the aqueous cleavage of the Ge-Ge bond of GeH2(GeH3)-GeH3 (a cluster model of germanium) by OH⁻ with N(CH3)4⁺, 3 further explicit waters, etchant at 1 mol/L, its parts already together, direct path with no adduct by ωB97M-V/SMD//B3LYP-D4 (remark: this method missed its lab check; the change with temperature is unreliable; ωB97M-V's barriers for Ge and SiGe are far above those from measured etch rates) -> Gibbs energy barrier at 80 °C (largest rise from the reactants or any minimum reached first) 110.5 kJ/mol, log10 of the Eyring rate per bond in s⁻¹ (80 °C, 1 mol/L of preassociated etchant) -3.5
bixbyite indium oxide, F_{i} diffusion, path: the lowest for long-range travel, charge -1 by PBEsol (remark: not checked against measurements) -> migration barrier 1.63 eV, migration volume (positive if pressure raises the barrier) 1.5 Å³, slope of the migration barrier with tensile biaxial strain in the (001) plane (minimum over orientations) -55 meV/%, slope of the migration barrier with tensile biaxial strain in the (001) plane (maximum over orientations) 48 meV/%, slope of the migration barrier with tensile strain under uniaxial stress along [110] (minimum over orientations) -53 meV/%, slope of the migration barrier with tensile strain under uniaxial stress along [110] (maximum over orientations) 29 meV/%
B7WY3 [Cmcm], r2SCAN-optimized geometry with lattice parameters a < c < b by LAK -> mean Fermi velocity 3.52 ×10⁵ m/s
amorphous In-Ga-Zn-O (In:Ga:Zn = 5:1:6), O atom (bonded to 2 In and 2 Zn; 3.14 Å from the defect) at an O vacancy (charge 0; the missing O was bonded to 1 In and 3 Zn; nearest metals In at 1.5 Å, Zn at 1.8 Å, Zn at 1.9 Å, Zn at 2.6 Å and Zn at 3.0 Å) by LAK on r2SCAN geometries (remark: such values missed their lab check; a learned potential made the glass) -> quadrupole coupling C_Q of ¹⁷O 2.30 MHz
C (carbon) [Fd-3m], Al-As pair (Al_{C}–As_{C}), ground-state structure at each charge state q by r2SCAN -> lowest principal value of the elastic dipole (positive if it expands the crystal) (charge +2, Fermi level at the valence band top) 21.3 eV, middle principal value of the elastic dipole (positive if it expands the crystal) (charge +2, Fermi level at the valence band top) 64.8 eV, highest principal value of the elastic dipole (positive if it expands the crystal) (charge +2, Fermi level at the valence band top) 64.8 eV
amorphous SiO2 with 4.1 OH/nm², reaction Ru(tmm)(CO)3 → Ru(tmm)(CO)2* + CO (Ru(tmm)(CO)3 = tricarbonyl(trimethylenemethane)ruthenium) at a full inhibitor layer of (3-aminopropyl)triethoxysilane (bound by APTES + H* → SiC7H18NO2* + C2H6O; 1.4 per nm²), less one molecule per cell,, A = 1.45 nm², P = 10 Pa by transition-state theory on optB88-vdW//r2SCAN+rVV10 (remark: not checked against measurements; one patch of a glass that a learned potential made; the slab has a lower form; with estimated vibrations) -> log10 of the net rate per site in s⁻¹, ignoring competing reactions (150 °C) -11.0, log10 of the net rate per site in s⁻¹, ignoring competing reactions (250 °C) -9.2, log10 of the net rate per site in s⁻¹, ignoring competing reactions (350 °C) -8.0
Mg and Ti co-doped wurtzite GaN (25% and 25% of cation sites, respectively), zero stress, one Ga24Mg12Ti12N48 special quasirandom structure (SQS), single-domain by r2SCAN (remark: not checked against measurements) -> elastic constant C11 280 GPa, elastic constant C12 127 GPa, elastic constant C13 111 GPa, elastic constant C33 248 GPa, elastic constant C44 78 GPa
V_O + S near the interface of a-Al2O3 on a-InGaZn4O7, depth in a-Al2O3 = 0.2 Å, relative to interface 1 by HSE06 (remark: one site in one model) -> net spin moment (charge state +1) 1 μB, length of the S atom's shortest bond, to Zn (charge state +1) 2.268 Å, intrinsic atomic orbital (IAO) charge of the S atom (charge state +1) -0.40 e, largest Hirshfeld spin of one atom, on S (charge state +1) 0.38 μB
SiMe2Cl2 adsorbed on bare Cu(111), molecularly adsorbed at 1.14 per nm² by rev-vdW-DF2 (remark: the same calculation in r2SCAN+rVV10 missed its lab check; at best metastable, as a reacted form is lower in r2SCAN+rVV10) -> adsorption energy (negative if bound) -0.42 eV
t-phase Hf0.5Zr0.5O2 (P42/nmc) with 12.5% Sb (cation-site basis) and 3.12% compensating O vacancies (O-site basis), stress-free, Hf14Zr14Sb4O62 SQS supercell, one configuration by LDA (remark: the same calculation in r2SCAN+rVV10 missed its lab check; the tetragonal cell is distorted, and is tetragonal only on average) -> energy relative to the polar Pca21 phase -24.8 meV per formula unit
the gas-phase dissociative ionization e⁻ + MeNH2 → CH2NH2 + H⁺ + 2 e⁻, parent molecule: methylamine by ωB97M-V//ωB97X-D3(BJ) -> thermochemical threshold energy at 0 K 17.34 eV
a (101) superlattice of rutile TiO2 and HfO2, 1 and 1 cation planes in turn, stress-free, space group Pc, the ideal rutile cell's axes by LDA (remark: the same calculation in r2SCAN+rVV10 missed its lab check; the cell is polar, so this may be a frozen ferroelectric's response; undoped rutile TiO2 comes out much too soft) -> soft-mode frequency along a 196 cm-1, soft-mode frequency along b 129 cm-1, soft-mode frequency along c 226 cm-1, soft-mode share of the ionic permittivity along a 0.71, soft-mode share of the ionic permittivity along b 0.25, soft-mode share of the ionic permittivity along c 0.25